trigonal Sc₂N (#164) | SevenNet-l3i5 (machine-learned potential) | G_Hill: 50.44 GPa | Young's modulus (Voigt–Reuss–Hill average): 131.2 GPa | elastic modulus C11: 211.6 GPa | elastic modulus C12: 99.55 GPa | elastic modulus C13: 48.28 GPa | elastic modulus C33: 183.7 GPa
Li2Sr2PSb (P-6m2) | PET-OMat-S (machine-learned potential) | G_Hill: 29.17 GPa | Young's modulus (Voigt–Reuss–Hill average): 69.40 GPa | elastic modulus C11: 83.72 GPa | elastic modulus C12: 19.62 GPa | elastic modulus C13: 19.89 GPa | elastic modulus C33: 55.28 GPa
trigonal AlAgNiZr (#164) | PET-OMat-S (machine-learned potential) | G_Hill: 49.22 GPa | Young's modulus (Voigt–Reuss–Hill average): 130.1 GPa | elastic modulus C11: 195.1 GPa | elastic modulus C12: 93.56 GPa | elastic modulus C13: 81.83 GPa | elastic modulus C33: 189.9 GPa
tetragonal HfBa₂S₂Se₂ (#139) | PET-OMat-S (machine-learned potential) | G_Hill: 27.02 GPa | Young's modulus (Voigt–Reuss–Hill average): 69.13 GPa | elastic modulus C11: 112.4 GPa | elastic modulus C12: 28.48 GPa | elastic modulus C13: 25.11 GPa | elastic modulus C33: 90.51 GPa
tetragonal Al₃ZnFeMn (#139) | PET-OMat-S (machine-learned potential) (remark: doubtful: it relaxed to a cell whose proportions differ from the given one's by over 8%) | G_Hill: 40.47 GPa | Young's modulus (Voigt–Reuss–Hill average): 109.4 GPa | elastic modulus C11: 236.5 GPa | elastic modulus C12: 71.81 GPa | elastic modulus C13: 106.0 GPa | elastic modulus C33: 119.0 GPa
Cs2RbGaF6 (C2/m) | r²SCAN | G_Hill: 17.02 GPa | Young's modulus (Voigt–Reuss–Hill average): 44.60 GPa | maximum phonon frequency at Γ (simulation cell): 531.9 1/cm | mixing enthalpy with respect to P-1 Rb₃GaF₆ and P-1 Cs₃GaF₆: -28.50 meV/atom | polycrystalline Poisson's ratio ν (Hill average): 0.310 | polycrystalline longitudinal sound velocity: 3.656 km s⁻¹
Sc2GaAl2N5 (R3m) | SevenNet-0+D3(BJ) (machine-learned potential) | G_Hill: 118.0 GPa | Young's modulus (Voigt–Reuss–Hill average): 304.1 GPa | elastic modulus C11: 403.4 GPa | elastic modulus C12: 173.8 GPa | elastic modulus C13: 126.8 GPa | elastic modulus C33: 493.3 GPa
rhombohedral Ga₂B₂AsSb₃ (#160) | MACE-MPA-0 (machine-learned potential) | G_Hill: 28.62 GPa | Young's modulus (Voigt–Reuss–Hill average): 74.95 GPa | elastic modulus C11: 100.1 GPa | elastic modulus C12: 38.70 GPa | elastic modulus C13: 48.78 GPa | elastic modulus C33: 124.0 GPa
monoclinic MgLiRbO₂ (#12) | GGA-PBEsol | G_Hill: 24.51 GPa | Young's modulus (Voigt–Reuss–Hill average): 64.21 GPa | maximum phonon frequency at Γ (simulation cell): 600.2 1/cm | polycrystalline Poisson's ratio ν (Hill average): 0.310 | polycrystalline longitudinal sound velocity: 4.982 km s⁻¹ | vt (polycrystal): 2.616 km s⁻¹
tetragonal PtNaPO₄ (#140) | GGA-PBEsol | G_Hill: 22.95 GPa | Young's modulus (Voigt–Reuss–Hill average): 57.67 GPa | elastic modulus C11: 36.45 GPa | elastic modulus C12: 15.92 GPa | elastic modulus C13: 13.22 GPa | elastic modulus C33: 320.9 GPa
trigonal Ta₄CSb₂P (#164) | PET-OMat-S (machine-learned potential) | G_Hill: 61.44 GPa | Young's modulus (Voigt–Reuss–Hill average): 163.9 GPa | elastic modulus C11: 216.7 GPa | elastic modulus C12: 117.9 GPa | elastic modulus C13: 146.2 GPa | elastic modulus C33: 232.9 GPa
rhombohedral Co₅FeTe₆ (#148) | PET-OMat-S (machine-learned potential) | G_Hill: 50.64 GPa | Young's modulus (Voigt–Reuss–Hill average): 129.0 GPa | maximum phonon frequency at Γ (simulation cell): 219.4 1/cm | mixing enthalpy with respect to P63/mmc CoTe and P63/mmc FeTe: 1.634 meV/atom | polycrystalline Poisson's ratio ν (Hill average): 0.273 | polycrystalline longitudinal sound velocity: 4.281 km s⁻¹